Calculated properties

| crystal | space group | theory | bulk modulus [GPa] | experimental value |
|---|---|---|---|---|
| Fe-Ir-Zn-Ga compound FeIr₄ZnGa₂ | P4/mmm, No. 123 | DFT-r2SCAN | 250 | - |
| Ca-Sc-Zn compound CaSc₂Zn₆ | P6/mmm, No. 191 | DFT-r2SCAN | 71 | - |
| iridium silicide IrSi₆₄ | R3̄m, No. 166 | DFT-r2SCAN | 97 | - |
| zinc diarsenide (ZnAs₂) | P4₃2₁2, No. 96 | DFT-r2SCAN | 61 | ZnAs2 (P21/c): bulk modulus = 56 GPa |
| Sc-Cu-In compound Sc₈Cu₂In | C2/m, No. 12 | DFT-r2SCAN | 68 | - |
| calcium magnesium platinum phosphide CaMgPt₂P₂ | Pmc2₁, No. 26 | DFT-r2SCAN | 110 | - |
| CaCo2B2 | I4/mmm | DFT-r2SCAN | 112 | - |
| barium zirconium vanadium oxide Ba₄ZrV₃O₁₂ | C2, No. 5 | r2SCAN+U | 122 | - |
| Gd2In | P63/mmc | DFT-r2SCAN | 54 | - |
| Y8CS3 | R-3m | r2SCAN+rVV10 | 63 | - |
| Cs₂TeSe₄ | C2/m, No. 12 | r2SCAN+rVV10 | 19 | - |
| rubidium fluoride RbF₄ | P1, No. 1 | DFT-r2SCAN | 15 | - |